crystal; method; remark; energy change on adsorbing an isolated atom on the surface (negative if bound) [eV]
individual Rh adatom on Rh(111) with a 25% monolayer coverage of Cl; DFT (PBEsol); "the same calculation in r2SCAN+rVV10 missed its lab check on metal adatoms; the added element's arrangement is assumed"; -5.183
one Ir atom adsorbed on the Co(0001) slab with an applied equibiaxial tensile strain of 1.5%; r²SCAN+rVV10; this method missed its lab check on metal adatoms; -5.914
a single Co adatom on Ru(0001) with Co in a quarter of its top layer; RPBE; "the same calculation in r2SCAN+rVV10 missed its lab check on metal adatoms; the added element's arrangement is assumed"; -3.569
Mo adatom on pseudomorphic 2 ML Nb/W(110); DFT (PBEsol); "the same calculation in r2SCAN+rVV10 missed its lab check on metal adatoms; the added element's arrangement is assumed"; -4.852
single Zn adatom on Si(111), with one CH3 on each top Si atom; HSE06+D3(BJ)//r²SCAN+rVV10; the same calculation in r2SCAN+rVV10 missed its lab check on metal adatoms; -0.191
single nitrogen atom on the (110) face of molybdenum; RPBE; not checked against measurements; -6.488
single Mo adatom on Zn-substituted Cu(100) (Zn in 1/4 of the top layer); r²SCAN+rVV10; "this method missed its lab check on metal adatoms; the added element's arrangement is assumed"; -2.565
Ti adatom on Ti(1 ML)/Ta(110), pseudomorphic; DFT (PBEsol); "the same calculation in r2SCAN+rVV10 missed its lab check on metal adatoms; functionals disagree on its spin; the added element's arrangement is assumed"; -4.673